Simulation summary

| formula | space group | case | method | remark | result |
|---|---|---|---|---|---|
| low-density amorphous InGaZnO4 (5.53 g/cm³) | - | O atom (bonded to 2 In and 2 Zn; 3.48 Å from the defect) at interstitial H (charge -1; as H on metal; nearest metals In at 1.8 Å, In at 2.0 Å, In at 3.3 Å, Zn at 3.4 Å and Ga at 3.4 Å) | r2SCAN | not checked against measurements; a learned potential made the glass; usually not the lowest form at this charge; without the cell's charged background, about 0.2 eV higher per unit of positive charge; with the core hole its sign may differ | initial-state chemical shift of the O 1s binding energy from its mean in the defect-free film -0.19 eV; initial-state O 1s core-level binding energy shift relative to the same atom in the defect-free structure -0.14 eV |
| (100) silicon with a 2×1 dimer reconstruction and every dimer atom singly H-terminated | - | etch step F2(g) → F (on a further Si and a further Si) + F (on a further Si), with the surface's Si-Si and Si-Si parted (the first reaction of F2 near the Si-O back bond of (*O)2(*SiH)SiH; O inserted in two of its back bonds), 1.18 nm² slab model | r²SCAN+rVV10 | - | ΔZPE of reaction, from isolated reactants to product 0.05 eV |
| beta-Si3N4 | - | H-for-N substitution (H_{N}), N site at Wyckoff 2c (3-fold axis), q = +2, without phonon–carrier scattering, defect density 1e20 cm⁻³, orientational average | r²SCAN + T-matrix and Boltzmann transport | this method missed its lab check on dopants that give free carriers; the defect's scattering is probably a little low; this method makes the pure crystal's conductivity far too high; rough, as a distortion around the defect is nearly unstable | κph at room temperature for a 20 nm phonon-boundary scattering length 18.3 W/(m·K); κph at room temperature for a 100 nm phonon-boundary scattering length 36.0 W/(m·K); κph at room temperature for a 1000 nm phonon-boundary scattering length 63.6 W/(m·K) |
| reduced-density amorphous SiO2 | - | one HF molecule, at one supercell's bottleneck, ringed by 11 Si and 11 O atoms and centred 2.4 Å from the nearest atom of the empty host, with a closest H–O contact of 1.67 Å | PBE0-D3(BJ) on r²SCAN+rVV10 geometries | not checked against measurements; the glass is a bond-switching model; one of the path's saddles is unconfirmed, so the barrier may be too low | permeation activation energy EP (maximum along the most favorable pathway through the glass, measured from the free gas) -0.04 eV; diffusion barrier (highest point on the lowest-barrier path through the glass, relative to the lowest-energy site) 0.37 eV |
| CH adsorbed on Co/Si-terminated CoSi(100) | - | lateral cell area: 1.17 nm² | r²SCAN+rVV10//rev-vdW-DF2 | not checked against measurements; lies above a mixture of thinner and denser layers in rev-vdW-DF2; the slab's lower magnetic state isn't used | mean reaction energy per adsorbate for forming the adlayer from CH4(g) and H2(g), at 8.5 nm⁻² 1.81 eV |
| Mo(C2H4)Cl4 adsorbed on Mo(110) | - | - | optB88-vdW//rev-vdW-DF2 | the same calculation in rev-vdW-DF2 missed its lab check; some starts fell apart, so it may be short-lived | formation energy relative to Mo(s), CH4(g), HCl(g) and H2(g) -4.84 eV |
| hydrogenated amorphous silicon carbonitride (SiCN:H) with 39% H (modelled as Si36N22C28H54) | - | reaction Si-N + CH3OH → Si-OCH3 + H-N of one molecule with one Si-N bond, at one 1.72 Å bond picked as typical, with the attacked Si bonded to 2 N and 2 C, and the leaving N to 3 Si at angles of 113° and 121° to the bond, in the product | r²SCAN+rVV10 | the glass is a bond-switching model; the attacked bond doesn't fully break | q_Bader(attacked Si) 2.98 e; q_Bader(leaving N) -1.98 e; q_Bader(O of the molecule) -1.36 e; net Bader charge on the transferring H 0.41 e |
| baddeleyite-type HfO2 | - | C–Lu complex (C_{O}–Lu_{Hf}), charge +2, at a 3-fold site of O, C1 symmetry, local vibrational mode: the 2nd highest of 2, mainly a stretch of O-C | RPBE at r²SCAN's lattice | its lab check passed, but had no case like this | harmonic wavenumber 885 cm^-1 |
| rutile TiO2 | P4_2/mnm, tetragonal | Fe-for-Ti substitution (Fe_{Ti}), charge +2, spin 2, about Cs symmetry, nucleus: O with 3 Ti at 1.91 to 2.01 Å, 4.09 Å from the atom with the most spin, mean of 2 alike | r²SCAN on HSE06 geometries | in a test radical the isotropic part was over 25% off the all-electron value | isotropic part of the ¹⁷O hyperfine tensor -1.27 MHz; uniaxial hyperfine constant b of the oxygen-17 nucleus (A∥ = a + 2b) -1.22 MHz |
| the gas-phase reaction Ru(CH2CHCH2)2(cod) → Ru(CH2CHCH2)(cod) + CH2CHCH2 | - | cod: 1,5-cyclooctadiene | a collision-limit estimate on r²SCAN-D4//PBE0-D3(BJ) with Lindemann falloff | not checked against measurements | common logarithm of an upper bound to k in s⁻¹ at 300 °C, N2 bath gas at 100 Pa 1.6 |
| Ta substituting for one Pd atom at a depth of 4.5 Å in Pd(111) | - | - | r²SCAN+rVV10 on rescaled rev-vdW-DF2 geometries | the same calculation in rev-vdW-DF2 missed its lab check on pure metals | E_sub (Ta replacing Pd, solid Ta and Pd as references) -3.24 eV |
| polar orthorhombic (Pca21) ZrO2 | - | coherent with the (111) plane of the polar phase at -3% biaxial strain, in its own most stable orientation | r2SCAN | not checked against measurements | ΔE vs. polar Pca21 film -0.8 meV per formula unit |